At the GW (G0W0 from PBEsol) level, Au4SiGeO6 (space group P1) shows a median ħω of optical transitions of 7.343 eV. According to M06-SX, SnS (space group P2_1/m, #11) has a median ħω of optical transitions of 3.300 eV. According to evGW0@r2SCAN, ZrMoWO8 (space group Cm) has a median ħω of optical transitions of 8.896 eV. At the r2SCANh level, NaTiIrSn (space group F-43m, #216) shows a median ħω of optical transitions of 3.775 eV. According to r²SCAN, FeIn3 (space group P4_2/mnm, #136) has a median ħω of optical transitions of 2.342 eV. According to r²SCAN, BeHg3S4 (space group P-43m) has a median ħω of optical transitions of 4.689 eV. At the SCAN+rVV10 level, RhPS (space group P2_13, #198) shows a median ħω of optical transitions of 3.932 eV. At the HSE06 level, ZrW2O8 (space group C2/m) shows a median ħω of optical transitions of 8.376 eV. At the EV93 level, Sn2BiSbSe6 (space group R3, #146) shows a median ħω of optical transitions of 3.202 eV. At the WC level, Ga2Al3P5 (space group Cm, #8) shows a median ħω of optical transitions of 4.511 eV. At the GW (G0W0 from r2SCAN) level, Ir3RhP8 (space group P1) shows a median ħω of optical transitions of 4.846 eV. According to r²SCAN, Ca4GeTe5 (space group I4/mmm, #139) has a median ħω of optical transitions of 3.699 eV. According to r²SCAN, CuCd2InS4 (space group Fmm2, #42) has a median ħω of optical transitions of 5.331 eV. At the r²SCAN level, AgZnInS3 (space group P1, #1) shows a median ħω of optical transitions of 5.955 eV. At the HSE06 level, Ba3SiO5 (space group P-43m, #215) shows a median ħω of optical transitions of 11.67 eV. At the r²SCAN level, BaGeN2 (space group I-42d) shows a median ħω of optical transitions of 6.863 eV. At the PBEsol level, sulfur replacing oxygen (S_O) (2-fold site) in In6TeO12 (space group R-3, #148) (4.17% S substitution) shows a median ħω of optical transitions of 7.181 eV. At the HSEsol level, Ba2GeAs2 (space group P2_1/c, #14) shows a median ħω of optical transitions of 3.617 eV. According to HSE06, SrLu2F8 (space group C2/m, #12) has a median ħω of optical transitions of 15.30 eV. According to MN15-L, CaH4O2BrCl (space group Cm, #8) has a median ħω of optical transitions of 9.981 eV. At the r²SCAN level, stannite Cu2CdSnS4 (space group I-42m, #121) (remark: doubtful: two programs disagree under PBEsol) shows a median ħω of optical transitions of 4.259 eV. At the HSEsol level, Zn2SnSe2S2 (space group P2) shows a median ħω of optical transitions of 6.298 eV. According to PBEsol, SrZrO3 (space group Pmc2_1, #26) has a median ħω of optical transitions of 8.018 eV. At the M06-HF level, Na10CuAgAs4 (space group P2/m, #10) shows a median ħω of optical transitions of 7.932 eV. At the r²SCAN level, NaLiMg4In2Se8 (space group Pm, #6) shows a median ħω of optical transitions of 6.184 eV and a mixing energy relative to NaMg2InSe4 and LiMg2InSe4 in the Ama2 structure of 3.866 meV atom⁻¹. At the PBEsol level, SrSeV2O8 (space group C2/m, #12) shows a median ħω of optical transitions of 5.504 eV. According to RS-DDH, CsKTeCl4I2 (space group I-4m2, #119) has a median ħω of optical transitions of 7.228 eV. According to HSE06, ZnHfN2 (space group Fdd2) has a median ħω of optical transitions of 7.615 eV. At the PBEsol level, zincblende BAs shows a median ħω of optical transitions of 5.551 eV. According to MVS, Cu4Zn2SiGeSe8 (space group Amm2, #38) has a median ħω of optical transitions of 5.281 eV. At the r²SCAN level, Ge2Mg2S3Te (space group Cm, #8) shows a median ħω of optical transitions of 3.815 eV. According to r²SCAN, Cd2HfTiO6 (space group R3, #146) has a median ħω of optical transitions of 7.481 eV and a mixing energy relative to CdHfO3 and CdTiO3 in the R-3 structure of 5.578 meV atom⁻¹.